DFT results

Task: estimate the r2SCAN+rVV10 result for Al1 Li5 O8 Si2 (C2).
Answer: E_form -2.8 eV atom⁻¹

Q: What does r2SCAN+U give for Rb2NiO2 (I4/mmm)?
A: The E_form is -1.3 eV atom⁻¹.

Task: estimate the r2SCAN meta-GGA result for Al1 Ge1 La2 (Amm2).
Answer: E_form -0.7 eV atom⁻¹

Task: estimate the r2SCAN meta-GGA result for V13Mo26C26Cl (R-3) (no spin).
Answer: E_form -0.2 eV atom⁻¹

Task: estimate the r2SCAN meta-GGA result for Ni6 Si1 Zr2 (C2/m).
Answer: E_form -0.6 eV atom⁻¹

Task: estimate the r2SCAN+U result for double perovskite Ba2MnMoO6.
Answer: E_form -2.7 eV atom⁻¹

Q: What does r2SCAN meta-GGA give for Ni1 Y3 (Pnma)?
A: The E_form is -0.2 eV atom⁻¹.

Q: What does HSE06 hybrid DFT give for Sc3GaO6 (R-3)?
A: The E_form is -3.3 eV atom⁻¹.